Relaxed structures from a DFT study of the fcc Ir(111) / about 10 Å of melt-quenched Ti3SiN4 / fcc Ir(111) junction

They can include metastable forms and reference structures, such as a clean host or a free molecule. Learned potentials proposed many of the starting structures, and made any amorphous part.

The stack (Ir120N32Si8Ti24), relaxed in r2SCAN under constraints:
184
Lattice="9.4182 0 0 -4.7091 8.1564 0 0 0 43" pbc="T T F"
Ir 3.139 0 6.5
Ir 7.849 0 6.5
Ir 0.785 1.359 6.5
Ir 5.494 1.359 6.5
Ir -1.57 2.719 6.5
Ir 3.139 2.719 6.5
Ir 0.785 4.078 6.5
Ir 5.494 4.078 6.5
Ir -1.57 5.438 6.5
Ir 3.139 5.438 6.5
Ir -3.924 6.797 6.5
Ir 0.785 6.797 6.5
Ir 1.57 0 8.72
Ir 6.279 0 8.72
Ir -0.785 1.359 8.72
Ir 3.924 1.359 8.72
Ir 1.57 2.719 8.72
Ir 6.279 2.719 8.72
Ir -0.785 4.078 8.72
Ir 3.924 4.078 8.72
Ir -3.139 5.438 8.72
Ir 1.57 5.438 8.72
Ir -0.785 6.797 8.72
Ir 3.924 6.797 8.72
Ir 0.002 0 10.924
Ir 4.711 0.001 10.914
Ir 2.357 1.357 10.918
Ir 7.061 1.355 10.909
Ir -0.002 2.725 10.914
Ir 4.712 2.731 10.917
Ir 2.352 4.077 10.908
Ir 7.066 4.072 10.924
Ir 0.004 5.442 10.917
Ir 4.706 5.439 10.92
Ir -2.356 6.789 10.919
Ir 2.364 6.793 10.905
Ir 7.848 0.007 13.128
Ir 0.805 1.373 13.134
Ir 5.501 1.373 13.13
Ir 3.147 2.714 13.126
Ir 7.841 2.702 13.139
Ir 0.782 4.093 13.139
Ir -1.572 5.428 13.146
Ir 3.138 5.424 13.132
Ir -3.923 6.797 13.147
Ir 0.808 6.809 13.119
Ir -1.565 8.145 13.14
Ir 5.507 4.093 13.151
Ir -0.771 1.39 15.332
Ir 3.976 1.37 15.32
Ir 3.91 4.08 15.337
Ir -0.722 6.71 15.332
Ir 3.884 6.815 15.337
Ir 1.537 0.024 15.444
Ir 1.616 2.751 15.359
Ir -0.794 4.053 15.362
Ir 1.58 8.139 15.373
Ir 6.258 2.727 15.533
Ir 1.598 5.449 15.542
Ir 6.242 5.423 15.469
Si -1.801 7.377 17.177
Si 4.606 1.512 17.589
Ti 7.753 2.218 17.645
Ti 5.021 7.069 17.58
Ti 1.405 1.602 17.703
Ti 5.325 4.273 17.729
Ti -0.683 4.97 17.738
Ti 2.206 7.327 17.73
Ti 2.272 4.471 17.786
N 3.405 0.439 18.223
N 0.385 3.305 18.15
N 3.752 5.808 18.244
N 8.884 0.559 18.285
N 3.8 2.933 18.295
N 6.128 1.063 18.426
N 7.146 3.858 18.46
N -2.469 6.401 18.482
N 0.917 6.128 18.619
N 1.602 1.493 19.697
Si 3.623 3.237 20
Ti 0.724 3.311 20.026
N 2.301 4.344 20.028
Ti -2.565 5.128 20.025
Ti -2.076 8.027 19.965
Ti -0.104 0.503 20.174
N 5.074 4.193 20.159
Si 0.494 6.183 20.346
Ti 6.146 0.778 20.359
N -0.611 4.813 20.449
Ti 3.838 5.936 20.384
N -3.901 6.997 20.467
N -0.15 7.814 20.616
N 2.776 7.648 20.671
N 3.615 2.404 21.501
N 0.323 2.092 21.71
N 6.841 2.083 21.683
Ti 5.462 3.396 21.993
N 0.855 6.069 22.116
N -2.696 4.982 22.159
Si 2.083 1.839 22.291
N 2.322 0.134 22.355
N 3.908 5.654 22.356
Ti -3.582 6.625 22.481
Ti -0.764 4.881 22.581
Ti -0.501 7.665 22.644
Si -1.13 1.96 22.657
Ti 2.447 7.13 22.763
N 8.41 0.549 23.717
N 2.163 2.793 23.754
N -1.12 3.339 23.756
Ti 3.316 4.453 23.832
N 5.509 0.144 23.858
N 5.041 3.485 23.916
N -1.037 6.255 24.053
N 2.557 6.111 24.528
N -3.661 6.455 24.457
Ti 6.649 4.339 24.74
Ti 5.05 1.746 24.932
Ti 0.746 6.618 25.112
Ti 4.096 7.256 25.154
Ti -0.912 2.004 25.252
Si -2.201 6.993 25.258
Si 2.143 2.357 25.408
N 6.672 2.54 25.687
Ir 3.153 0.63 26.7
Ir 0.768 2.016 27.21
Ir 3.182 3.431 27.164
Ir 7.862 0.586 27.333
Ir -1.61 3.432 27.295
Ir 0.784 4.756 27.314
Ir 5.478 4.759 27.34
Ir -1.57 6.069 27.27
Ir 3.132 6.077 27.329
Ir 0.789 7.492 27.293
Ir 5.498 2.001 27.369
Ir -3.923 7.459 27.363
Ir 1.57 0.675 29.523
Ir -0.799 2.015 29.537
Ir 3.905 2.002 29.46
Ir 1.574 3.36 29.519
Ir -0.785 4.704 29.5
Ir 3.907 4.734 29.536
Ir -3.14 6.098 29.536
Ir 1.538 6.093 29.537
Ir -0.811 7.463 29.508
Ir 6.271 0.665 29.57
Ir 6.256 3.391 29.576
Ir 3.92 7.443 29.553
Ir -0.014 0.657 31.736
Ir 4.682 0.658 31.741
Ir -0.002 3.369 31.746
Ir 4.687 3.377 31.743
Ir -0.015 6.099 31.746
Ir 2.335 7.445 31.748
Ir -2.364 7.455 31.748
Ir 2.342 2.017 31.755
Ir 7.044 2.03 31.765
Ir -2.352 4.744 31.755
Ir 2.34 4.732 31.752
Ir 4.704 6.101 31.756
Ir 3.13 0.659 33.946
Ir 7.839 0.659 33.946
Ir 0.775 2.018 33.946
Ir 5.484 2.018 33.946
Ir -1.579 3.378 33.946
Ir 3.13 3.378 33.946
Ir 0.775 4.737 33.946
Ir 5.484 4.737 33.946
Ir -1.579 6.096 33.946
Ir 3.13 6.096 33.946
Ir -3.934 7.456 33.946
Ir 0.775 7.456 33.946
Ir 1.56 0.659 36.166
Ir 6.269 0.659 36.166
Ir -0.795 2.018 36.166
Ir 3.915 2.018 36.166
Ir 1.56 3.378 36.166
Ir 6.269 3.378 36.166
Ir -0.795 4.737 36.166
Ir 3.915 4.737 36.166
Ir -3.149 6.096 36.166
Ir 1.56 6.096 36.166
Ir -0.795 7.456 36.166
Ir 3.915 7.456 36.166

The stack (Ir120N32Si8Ti24), relaxed in r2SCAN under constraints:
184
Lattice="9.4182 0 0 -4.7091 8.1564 0 0 0 43" pbc="T T F"
Ir 3.139 0 6.5
Ir 7.849 0 6.5
Ir 0.785 1.359 6.5
Ir 5.494 1.359 6.5
Ir -1.57 2.719 6.5
Ir 3.139 2.719 6.5
Ir 0.785 4.078 6.5
Ir 5.494 4.078 6.5
Ir -1.57 5.438 6.5
Ir 3.139 5.438 6.5
Ir -3.924 6.797 6.5
Ir 0.785 6.797 6.5
Ir 1.57 0 8.72
Ir 6.279 0 8.72
Ir -0.785 1.359 8.72
Ir 3.924 1.359 8.72
Ir 1.57 2.719 8.72
Ir 6.279 2.719 8.72
Ir -0.785 4.078 8.72
Ir 3.924 4.078 8.72
Ir -3.139 5.438 8.72
Ir 1.57 5.438 8.72
Ir -0.785 6.797 8.72
Ir 3.924 6.797 8.72
Ir 0.003 0 10.92
Ir 2.35 1.365 10.919
Ir 7.064 1.365 10.913
Ir 0.002 2.717 10.921
Ir 4.708 2.72 10.913
Ir -2.345 4.079 10.929
Ir 2.355 4.08 10.913
Ir 0.001 5.433 10.909
Ir 4.706 5.435 10.913
Ir -2.353 6.796 10.91
Ir 2.361 6.806 10.907
Ir 0 8.154 10.922
Ir 7.856 0.015 13.136
Ir 5.498 1.358 13.131
Ir 3.14 2.718 13.145
Ir 0.784 4.077 13.129
Ir -1.558 5.435 13.146
Ir 3.128 5.453 13.122
Ir -3.914 6.78 13.111
Ir 0.8 6.774 13.11
Ir -1.568 8.152 13.142
Ir 0.794 1.363 13.152
Ir -1.565 2.72 13.161
Ir 5.529 4.087 13.15
Ir 3.88 1.333 15.336
Ir -0.783 1.364 15.336
Ir 3.929 4.101 15.255
Ir -0.749 6.794 15.315
Ir 6.285 2.701 15.393
Ir 3.906 6.802 15.4
Ir -3.144 8.14 15.37
Ir 1.594 8.061 15.372
Ir 1.554 2.737 15.455
Ir -0.75 4.059 15.505
Ir 1.574 5.4 15.502
Ir 6.258 5.436 15.544
N 3.677 1.345 17.356
Ti -1.563 5.894 17.443
Si 5.061 6.36 17.395
Ti 5.548 1.136 17.456
Ti 1.73 1.256 17.596
Ti 3.969 3.392 17.583
Ti 2.44 6.957 17.582
Ti 7.69 2.745 17.653
Ti 0.803 4.064 18.036
N 0.06 2.211 18.366
N 4.273 5.222 18.446
N 7.277 0.676 18.521
N -1.23 4.386 18.6
N -4.074 7.666 18.561
N 5.64 2.798 18.736
N 2.455 3.136 18.732
N 1.187 6.017 18.773
N -1.432 7.137 19.025
Si 0.222 7.457 19.173
Ti -0.517 0.911 19.505
Ti 4.81 4.405 20.08
Ti -2.908 7.24 20.076
Ti 5.902 1.558 20.244
Ti -1.314 3.969 20.488
Ti 2.106 2.657 20.574
N 1.362 0.913 20.688
N 0.666 4.032 20.687
N -3.032 5.283 20.738
Ti 1.644 5.821 20.764
N 0.84 7.738 20.777
N 7.613 2.156 21.018
N 4.396 2.577 21.128
N 3.427 5.393 21.236
N -1.675 7.331 22.472
N 2.191 2.682 22.624
Ti -2.526 5.663 22.648
Ti 1.64 0.6 22.703
N -1.345 4.113 22.677
N 1.103 5.832 22.685
N 4.999 7.195 22.674
Ti 0.335 7.63 22.72
Si 3.919 2.777 22.786
Ti 0.652 4.034 22.789
Si 3.984 5.73 22.834
Si 7.553 2.325 22.901
N 6.746 0.656 23.105
N -0.336 1.512 23.442
N 4.637 4.254 23.424
Si 3.573 8.103 23.383
N 4.242 1.567 23.959
N 3.28 6.565 24.237
N 6.753 2.839 24.456
N 1.894 0.492 24.733
N 0.598 3.994 24.733
N -2.869 5.618 24.659
N 0.396 7.287 24.66
Si 5.536 4.057 24.988
Ti 5.884 1.037 25.108
Ti 1.515 5.829 25.108
Ti -1.283 4.231 25.235
Ti -1.445 7.126 25.208
Ti 0.568 1.992 25.253
Ti 5.169 7.068 25.291
Si 3.242 1.59 25.44
Ir 4.339 3.248 26.884
Ir 8.994 0.489 27.182
Ir 4.26 0.476 27.31
Ir -0.431 5.892 27.307
Ir -0.448 3.138 27.431
Ir 6.628 4.51 27.445
Ir 1.943 4.578 27.444
Ir 4.304 5.908 27.384
Ir 1.94 7.278 27.39
Ir 6.638 1.807 27.453
Ir 1.945 1.917 27.465
Ir -2.799 7.245 27.508
Ir 1.15 0.497 29.625
Ir 5.851 0.489 29.622
Ir 3.524 1.849 29.649
Ir 5.847 3.193 29.644
Ir -1.217 4.563 29.648
Ir 1.154 5.921 29.612
Ir -1.185 7.275 29.64
Ir 3.509 7.266 29.617
Ir 8.213 1.826 29.663
Ir 1.147 3.216 29.671
Ir 3.502 4.535 29.652
Ir 5.842 5.908 29.66
Ir 0.371 7.277 31.846
Ir 2.714 0.475 31.853
Ir 7.431 0.472 31.855
Ir 0.365 1.837 31.869
Ir 5.076 1.837 31.862
Ir 2.719 3.189 31.87
Ir 7.426 3.195 31.861
Ir 0.36 4.567 31.857
Ir 5.064 4.557 31.864
Ir -2 5.916 31.86
Ir 2.719 5.916 31.863
Ir 5.064 7.279 31.856
Ir 4.283 0.479 34.056
Ir 8.992 0.479 34.056
Ir 1.929 1.838 34.056
Ir 6.638 1.838 34.056
Ir -0.426 3.198 34.056
Ir 4.283 3.198 34.056
Ir 1.929 4.557 34.056
Ir 6.638 4.557 34.056
Ir -0.426 5.917 34.056
Ir 4.283 5.917 34.056
Ir -2.78 7.276 34.056
Ir 1.929 7.276 34.056
Ir 1.144 0.479 36.276
Ir 5.853 0.479 36.276
Ir 3.498 1.838 36.276
Ir 8.207 1.838 36.276
Ir 1.144 3.198 36.276
Ir 5.853 3.198 36.276
Ir -1.211 4.557 36.276
Ir 3.498 4.557 36.276
Ir 1.144 5.917 36.276
Ir 5.853 5.917 36.276
Ir -1.211 7.276 36.276
Ir 3.498 7.276 36.276

The stack (Ir120N32Si8Ti24), relaxed in r2SCAN under constraints:
184
Lattice="9.4182 0 0 -4.7091 8.1564 0 0 0 43" pbc="T T F"
Ir 3.139 0 6.5
Ir 7.849 0 6.5
Ir 0.785 1.359 6.5
Ir 5.494 1.359 6.5
Ir -1.57 2.719 6.5
Ir 3.139 2.719 6.5
Ir 0.785 4.078 6.5
Ir 5.494 4.078 6.5
Ir -1.57 5.438 6.5
Ir 3.139 5.438 6.5
Ir -3.924 6.797 6.5
Ir 0.785 6.797 6.5
Ir 1.57 0 8.72
Ir 6.279 0 8.72
Ir -0.785 1.359 8.72
Ir 3.924 1.359 8.72
Ir 1.57 2.719 8.72
Ir 6.279 2.719 8.72
Ir -0.785 4.078 8.72
Ir 3.924 4.078 8.72
Ir -3.139 5.438 8.72
Ir 1.57 5.438 8.72
Ir -0.785 6.797 8.72
Ir 3.924 6.797 8.72
Ir 0.003 0.003 10.929
Ir 2.345 1.358 10.909
Ir 7.073 1.362 10.921
Ir -0.007 2.71 10.926
Ir 4.703 2.715 10.913
Ir 2.359 4.08 10.927
Ir 7.065 4.073 10.908
Ir 0.009 5.43 10.908
Ir 4.712 5.437 10.923
Ir -2.353 6.793 10.9
Ir 2.362 6.804 10.917
Ir 0.008 8.153 10.913
Ir 5.509 1.366 13.126
Ir 3.132 2.705 13.118
Ir 5.505 4.065 13.126
Ir -1.568 5.432 13.091
Ir 3.149 5.443 13.144
Ir -3.907 6.803 13.14
Ir 0.788 6.794 13.124
Ir -1.573 8.153 13.093
Ir 0.791 1.354 13.182
Ir -1.565 2.724 13.174
Ir 0.8 4.078 13.156
Ir 3.146 8.149 13.167
Ir 3.914 1.325 15.293
Ir 6.232 0.055 15.419
Ir -0.779 1.361 15.401
Ir 1.494 2.747 15.389
Ir 6.289 2.741 15.389
Ir -0.795 4.135 15.391
Ir 3.944 4.067 15.365
Ir 1.539 5.447 15.408
Ir -3.147 5.474 15.39
Ir -0.844 6.804 15.363
Ir 3.946 6.773 15.391
Ir -3.098 8.115 15.489
Si 3.285 2.646 17.11
Si 2.815 6.058 17.293
Si 6.944 0.722 17.519
Ti 0.343 6.84 17.47
N 8.548 1.357 17.56
Ti -1.282 3.345 17.649
Ti 5.008 4.851 17.611
Ti -2.22 6.234 17.72
Ti 0.898 0.632 17.768
N 1.59 2.642 17.754
N 2.186 7.301 18.337
N 6.678 4.374 18.399
N 5.416 6.785 18.38
N 3.112 4.725 18.499
N 0.015 5.069 18.554
Si 1.516 4.089 18.72
N -0.82 7.966 18.671
Si 4.435 1.517 18.754
N 6.152 1.561 18.826
N 1.46 0.617 19.91
N -1.194 3.194 20.141
Ti 6.322 3.156 20.111
N 4.087 2.377 20.224
Si -0.422 4.705 20.227
Ti 4.867 7.121 20.23
Ti 2.084 7.835 20.239
N 1.229 3.93 20.488
Ti -1.523 8.012 20.483
Ti 0.305 1.9 20.638
Ti 3.626 4.334 20.643
N 3.134 6.243 20.744
N 8.323 0.599 20.811
N 5.498 4.857 20.877
N -1.266 5.917 21.212
N 5.223 0.05 21.29
Si -2.868 5.625 22.028
Ti 4.418 1.876 22.221
N 6.294 2.561 22.194
N -3.901 7.034 22.193
N 3.311 3.566 22.532
N 3.096 0.365 22.569
N 0.579 1.834 22.601
Ti 1.505 3.794 22.618
Ti 0.026 6.958 22.612
Ti 7.849 1.463 22.658
N 1.458 5.739 22.812
Ti 3.324 6.463 22.764
Si 1.423 0.318 22.913
N 2.689 8.034 23.622
N -2.54 5.165 23.687
Ti 6.209 3.308 24.017
N 4.667 2.015 24.374
N 7.913 2.548 24.407
N 3.832 5.518 24.411
N 0.097 7.256 24.547
N 1.314 0.097 24.591
N 1.097 3.906 24.559
Ti 3.407 0.429 24.915
Ti 3.301 3.573 24.95
Ti 1.678 5.938 24.926
Ti 0.437 2.004 25.014
Ti -0.92 4.568 24.995
Ti 5.573 6.306 25.01
Ti 6.272 0.713 25.065
Ir -2.433 4.721 27.034
Ir 2.304 2.001 27.057
Ir -0.08 0.642 27.244
Ir 6.95 1.989 27.234
Ir 4.646 3.39 27.197
Ir -0.037 6.008 27.176
Ir -2.406 7.434 27.244
Ir 2.254 7.424 27.155
Ir 4.633 0.634 27.291
Ir -0.115 3.346 27.281
Ir 2.308 4.73 27.261
Ir 4.654 6.089 27.307
Ir 0.722 1.981 29.447
Ir 3.081 3.337 29.436
Ir 0.709 4.715 29.446
Ir -1.645 6.069 29.425
Ir 3.054 0.64 29.464
Ir 7.776 0.651 29.453
Ir 5.426 2.005 29.465
Ir -1.647 3.364 29.483
Ir 5.415 4.718 29.473
Ir 3.054 6.071 29.491
Ir -3.994 7.43 29.476
Ir 0.715 7.431 29.452
Ir 1.497 0.632 31.682
Ir 6.212 0.632 31.675
Ir -0.855 2 31.678
Ir 3.859 1.994 31.672
Ir 1.497 3.357 31.655
Ir 6.208 3.357 31.683
Ir -0.857 4.721 31.677
Ir 3.849 4.711 31.686
Ir -3.206 6.07 31.677
Ir 1.491 6.074 31.687
Ir -0.854 7.429 31.668
Ir 3.848 7.437 31.679
Ir -0.069 0.636 33.874
Ir 4.64 0.636 33.874
Ir 2.285 1.995 33.874
Ir 6.994 1.995 33.874
Ir -0.069 3.355 33.874
Ir 4.64 3.355 33.874
Ir -2.424 4.714 33.874
Ir 2.285 4.714 33.874
Ir -0.069 6.074 33.874
Ir 4.64 6.074 33.874
Ir -2.424 7.433 33.874
Ir 2.285 7.433 33.874
Ir 3.07 0.636 36.094
Ir 7.779 0.636 36.094
Ir 0.716 1.995 36.094
Ir 5.425 1.995 36.094
Ir -1.639 3.355 36.094
Ir 3.07 3.355 36.094
Ir 0.716 4.714 36.094
Ir 5.425 4.714 36.094
Ir -1.639 6.074 36.094
Ir 3.07 6.074 36.094
Ir -3.993 7.433 36.094
Ir 0.716 7.433 36.094

One of the parted halves (Ir48), relaxed in r2SCAN with the first 24 atoms held:
48
Lattice="9.4182 0 0 -4.7091 8.1564 0 0 0 43" pbc="T T F"
Ir 3.139 0 6.5
Ir 7.849 0 6.5
Ir 0.785 1.359 6.5
Ir 5.494 1.359 6.5
Ir -1.57 2.719 6.5
Ir 3.139 2.719 6.5
Ir 0.785 4.078 6.5
Ir 5.494 4.078 6.5
Ir -1.57 5.438 6.5
Ir 3.139 5.438 6.5
Ir -3.924 6.797 6.5
Ir 0.785 6.797 6.5
Ir 1.57 0 8.72
Ir 6.279 0 8.72
Ir -0.785 1.359 8.72
Ir 3.924 1.359 8.72
Ir 1.57 2.719 8.72
Ir 6.279 2.719 8.72
Ir -0.785 4.078 8.72
Ir 3.924 4.078 8.72
Ir -3.139 5.438 8.72
Ir 1.57 5.438 8.72
Ir -0.785 6.797 8.72
Ir 3.924 6.797 8.72
Ir 0.002 -0.001 10.904
Ir 4.711 0 10.904
Ir 2.357 1.359 10.903
Ir 7.066 1.359 10.903
Ir 0.003 2.719 10.903
Ir 4.712 2.718 10.903
Ir -2.352 4.078 10.903
Ir 2.357 4.078 10.904
Ir 0.002 5.438 10.903
Ir 4.712 5.437 10.904
Ir -2.352 6.797 10.904
Ir 2.357 6.797 10.903
Ir 3.138 -0.001 13.084
Ir 0.783 1.359 13.083
Ir 5.493 1.359 13.083
Ir -1.57 2.718 13.083
Ir 3.139 2.718 13.083
Ir 0.784 4.078 13.084
Ir 5.494 4.078 13.083
Ir -1.571 5.437 13.083
Ir 3.138 5.436 13.084
Ir 0.784 6.797 13.084
Ir 5.493 6.797 13.083
Ir 3.139 8.155 13.083

One of the parted halves (Ir72N32Si8Ti24), relaxed in r2SCAN with the first 24 atoms held:
136
Lattice="9.4182 0 0 -4.7091 8.1564 0 0 0 43" pbc="T T F"
Ir 3.13 0.659 33.946
Ir 7.839 0.659 33.946
Ir 0.775 2.018 33.946
Ir 5.484 2.018 33.946
Ir -1.579 3.378 33.946
Ir 3.13 3.378 33.946
Ir 0.775 4.737 33.946
Ir 5.484 4.737 33.946
Ir -1.579 6.096 33.946
Ir 3.13 6.096 33.946
Ir -3.934 7.456 33.946
Ir 0.775 7.456 33.946
Ir 1.56 0.659 36.166
Ir 6.269 0.659 36.166
Ir -0.795 2.018 36.166
Ir 3.915 2.018 36.166
Ir 1.56 3.378 36.166
Ir 6.269 3.378 36.166
Ir -0.795 4.737 36.166
Ir 3.915 4.737 36.166
Ir -3.149 6.096 36.166
Ir 1.56 6.096 36.166
Ir -0.795 7.456 36.166
Ir 3.915 7.456 36.166
Ir 4.004 1.469 15.323
Ir 3.871 6.876 15.345
Ir -0.7 1.484 15.439
Ir -0.789 4.112 15.409
Ir -0.666 6.781 15.36
Ir 1.564 0.111 15.454
Ir 6.302 0.061 15.544
Ir 1.682 2.794 15.5
Ir 3.937 4.17 15.483
Ir 6.244 2.799 15.625
Ir -3.149 5.48 15.585
Ir 1.606 5.484 15.627
Si -1.882 7.292 17.121
Ti 4.878 7.001 17.407
Si 4.523 1.46 17.551
Ti 1.215 1.555 17.623
Ti 7.633 2.115 17.598
Ti -0.673 4.888 17.634
Ti 5.373 4.235 17.692
Ti 2.32 4.412 17.739
Ti 2.111 7.325 17.703
N 3.313 0.39 18.144
N 0.428 3.299 18.147
N 8.822 0.509 18.287
N 3.845 2.912 18.294
N 3.727 5.778 18.287
N 6.036 1.021 18.446
N 7.177 3.792 18.466
N -2.499 6.358 18.484
N 0.872 6.089 18.615
N 1.547 1.43 19.646
Ti -2.104 7.99 19.912
Si 3.647 3.201 19.989
Ti 0.741 3.278 20.019
N 2.311 4.287 20.037
Ti -2.554 5.078 20.014
Ti -0.122 0.46 20.158
N 5.085 4.169 20.176
Si 0.452 6.15 20.33
Ti 6.113 0.744 20.367
Ti 3.832 5.906 20.379
N -0.618 4.756 20.491
N -3.906 6.962 20.492
N -0.193 7.781 20.599
N 2.762 7.624 20.694
N 3.623 2.344 21.48
N 0.33 2.055 21.702
N 6.841 2.052 21.682
Ti 5.46 3.358 21.992
N 0.841 6.058 22.104
N -2.703 4.941 22.193
Si 2.085 1.806 22.292
N 2.309 0.105 22.386
N 3.894 5.624 22.363
Ti -3.582 6.596 22.486
Si 8.295 1.93 22.649
Ti -0.762 4.854 22.58
Ti -0.521 7.641 22.64
Ti 2.431 7.102 22.753
N 8.41 0.527 23.722
N 2.164 2.782 23.743
N -1.11 3.31 23.748
N 5.501 0.12 23.846
Ti 3.315 4.438 23.841
N 5.031 3.448 23.912
N -1.049 6.231 24.061
N 2.544 6.094 24.53
N -3.675 6.421 24.466
Ti 6.646 4.321 24.686
Ti 5.063 1.717 24.935
Ti 0.734 6.6 25.113
Ti -0.916 1.991 25.25
Ti 4.084 7.239 25.153
Si -2.214 6.975 25.263
Si 2.143 2.346 25.399
N 6.675 2.549 25.684
Ir 3.152 0.624 26.694
Ir 0.769 2.016 27.206
Ir 3.179 3.429 27.157
Ir 7.862 0.582 27.333
Ir -1.61 3.426 27.296
Ir 0.783 4.754 27.316
Ir 5.477 4.757 27.341
Ir -1.567 6.07 27.278
Ir 3.13 6.074 27.331
Ir 0.788 7.492 27.288
Ir 5.498 2.003 27.368
Ir -3.923 7.458 27.36
Ir 1.569 0.674 29.522
Ir -0.799 2.015 29.535
Ir 3.904 2.001 29.458
Ir 1.574 3.359 29.519
Ir -0.785 4.703 29.5
Ir 3.907 4.733 29.534
Ir -3.141 6.098 29.535
Ir 1.538 6.093 29.537
Ir -0.811 7.462 29.507
Ir 6.27 0.665 29.568
Ir 6.255 3.391 29.576
Ir 3.92 7.442 29.552
Ir -0.015 0.658 31.735
Ir 4.682 0.658 31.74
Ir -0.002 3.368 31.746
Ir 4.688 3.377 31.742
Ir -0.014 6.099 31.746
Ir 2.335 7.445 31.747
Ir -2.364 7.455 31.747
Ir 2.342 2.017 31.754
Ir 7.044 2.03 31.763
Ir -2.352 4.745 31.755
Ir 2.341 4.732 31.75
Ir 4.704 6.101 31.756

One of the parted halves (Ir60N17Si2Ti14), relaxed in r2SCAN with the first 24 atoms held:
93
Lattice="9.4182 0 0 -4.7091 8.1564 0 0 0 43" pbc="T T F"
Ir 3.139 0 6.5
Ir 7.849 0 6.5
Ir 0.785 1.359 6.5
Ir 5.494 1.359 6.5
Ir -1.57 2.719 6.5
Ir 3.139 2.719 6.5
Ir 0.785 4.078 6.5
Ir 5.494 4.078 6.5
Ir -1.57 5.438 6.5
Ir 3.139 5.438 6.5
Ir -3.924 6.797 6.5
Ir 0.785 6.797 6.5
Ir 1.57 0 8.72
Ir 6.279 0 8.72
Ir -0.785 1.359 8.72
Ir 3.924 1.359 8.72
Ir 1.57 2.719 8.72
Ir 6.279 2.719 8.72
Ir -0.785 4.078 8.72
Ir 3.924 4.078 8.72
Ir -3.139 5.438 8.72
Ir 1.57 5.438 8.72
Ir -0.785 6.797 8.72
Ir 3.924 6.797 8.72
Ir 0.006 0 10.926
Ir 2.346 1.366 10.921
Ir 7.064 1.364 10.909
Ir -0.003 2.714 10.925
Ir 4.712 2.717 10.914
Ir -2.347 4.078 10.925
Ir 2.354 4.081 10.911
Ir 0.004 5.431 10.913
Ir 4.708 5.439 10.917
Ir -2.357 6.801 10.911
Ir 2.366 6.809 10.906
Ir -0.004 8.149 10.914
Ir 5.497 1.333 13.122
Ir 3.15 2.741 13.121
Ir 0.785 4.074 13.134
Ir 5.516 4.094 13.141
Ir 3.132 5.449 13.127
Ir -1.562 5.451 13.128
Ir 0.804 6.772 13.095
Ir 5.497 6.785 13.148
Ir -1.58 8.154 13.139
Ir 7.887 0.04 13.156
Ir 0.792 1.358 13.182
Ir 7.846 2.719 13.164
Ir 3.85 1.356 15.307
Ir 6.266 2.695 15.303
Ir 3.923 4.082 15.294
Ir -0.742 6.816 15.313
Ir 1.606 8.07 15.291
Ir 1.558 2.743 15.37
Ir -0.78 4.102 15.388
Ir 3.884 6.797 15.382
Ir -3.151 8.148 15.385
Ir -0.744 1.4 15.54
Ir 1.561 5.415 15.544
Ir 6.26 5.43 15.586
N 3.514 1.268 17.295
Ti 5.418 0.876 17.407
Si 4.957 6.199 17.388
Ti -1.58 6.031 17.468
Ti 7.35 2.906 17.589
N -0.346 1.913 17.67
Ti 3.775 3.216 17.662
Ti 0.544 4.005 17.742
Ti 2.414 6.479 17.81
Ti 1.661 1.078 17.941
N 5.554 2.57 18.327
N 3.945 5.161 18.37
N 7.049 0.147 18.46
N -1.33 4.404 18.502
N 1.99 3.046 18.574
N -4.304 7.491 18.561
N 0.744 6.071 18.718
N -1.736 7.386 18.889
Ti 8.552 0.916 19.282
Si -0.077 7.565 19.306
Ti -3.163 7.279 20.063
Ti 5.509 1.644 20.161
N 1.143 1.09 20.264
N 7.406 2.266 20.294
Ti 4.396 4.725 20.296
Ti 1.893 2.832 20.449
Ti -1.578 4.101 20.381
N 3.98 2.829 20.578
N 6.238 5.375 20.647
N 0.345 4.149 20.848
Ti 1.207 5.903 20.766
N 0.511 7.804 20.88
N 2.951 5.573 21.028
